{"formula": "diamond cubic elemental silicon", "case": "Fᵢ–Sn(Si) complex, charge 0, spin 1/2, about Cs symmetry, nucleus: Si with 4 Si at 2.33 to 2.36 Å, 5.44 Å from the atom with the most spin", "xc": "r2SCAN on HSE06 geometries", "remark": "this charge is never the stable one; probably depends on the cell's size", "net spin on the atom (in its Voronoi cell) [electrons]": 0.017}